Simulation summary

bismuth-doped Si3Ge (P-4m2) containing 1.9×10²⁰ cm⁻³ of substitutional Bi_Ge (1.56% of that sublattice) (ordered alloy, periodic neutral dopants on -42m-symmetry sites, pristine r2SCAN cell) was studied in r²SCAN (remark: not checked against measurements), where its average Bi nearest-neighbor distance equals 2.634 Å, its distance of Bi from the ideal lattice position equals 0.00 Å and its average bond length of the replaced host atom before doping equals 2.396 Å.